DFT results

r²SCAN predicts that Sc2InN (R-3m) has an electronic density of states near the Fermi level (within about 0.4 eV) of 0.463 states/eV per atom. DD-RSH-CAM predicts that Ag replacing Li (AgLi) in LiH₂AsOF₆ (Imma, #74) (1 in 4) has a calculated largest Eg near the Fermi energy of 9.779 eV and a calculated occupied-unoccupied gap of 9.779 eV. HISS predicts that a neutral vacant Sr site (VSr) in a sheet of Sr₂CaI₆ (45-atom cell) has an ionisation energy of 7.1 eV. LDA gives Bi replacing Ga (BiGa) (site 1 of 2) in epsilon-gallium selenide (1 in 16) (remark: doubtful: it includes the strain energy of another functional's geometry) an energy of substitution of 2.1 eV. r²SCAN predicts that Ga substituting for Si (5-fold site) in Ca2Zn4GeSi3 (C222) (1 in 9) has an energy of substitution of 0.0 eV. GGA-PBEsol predicts that a (101) film of Ti₃Mo₂Zn (about 9 Å thick ({310} on the underlying cubic axes), with Zr for the outermost Ti) has a work function Φ of 3.4 eV. r2SCAN+rVV10 gives a sheet of AgP₂BiSe₆ (R-3, #148) (2 layers) (remark: doubtful) an effective mass of electrons of 0.22 m_0. GGA-PBEsol predicts that Ag₈Cu (0001) (P-31m, #162) (13.9 Å film) has a work function Φ of 4.5 eV. GGA-PBEsol predicts that the (010) surface of MnB4 (Pnnm) (13.3 Å film) has a work function Φ of 5.9 eV. HSE predicts that the (010) surface of BaRh2In5 (Immm) (11.7 Å film) (remark: doubtful: it includes the strain energy of another functional's geometry) has a surface energy per unit area of 0.9 J m-2. r2SCAN+rVV10 predicts that P replacing Se (PSe) (next to 2 Pt and 1 Te) in Pt₂SSe₂Te (P2₁, #4) (25% P) has a lattice parameter a of 5.803 Å, a b-axis length of 7.631 Å, a lattice parameter c of 5.893 Å, a mean dopant-site bond length (CN = 3) of 2.373 Å and a volumetric strain based on volume per atom of -8.920 %. GGA-PBEsol gives a (001) film of molybdenum disilicide (about 8 Å thick) an electronic density of states near the Fermi level (within about 0.2 eV) of 0.530 states/eV per atom. GGA-PBEsol predicts that Fe₃Pt₂Ni₂ (P-1, #2) has an electronic density of states near the Fermi level (within about 0.4 eV) of 1.052 states/eV per atom, a spin polarization ratio near the Fermi energy of -34.41 % and a maximum atom-resolved spin moment of 2.784 μ_B. GGA-PBEsol predicts that neptunium nitride (001) (Fm-3m, #225) (14.4 Å film) has an average nearest-neighbor distance of 2.354 Å, a distance between the top and bottom atomic planes of the slab of 11.89 Å and a minimum interatomic distance of 2.297 Å. LAK gives Ta replacing Zn (TaZn) in zinc oxide (1 in 18) (remark: doubtful: it includes the strain energy of another functional's geometry) an energy of substitution of 1.8 eV. PET-OMat-S (machine-learned potential) gives Al₅NP₃As (Imm2, #44) an average volume per atom of 19 Å3/atom.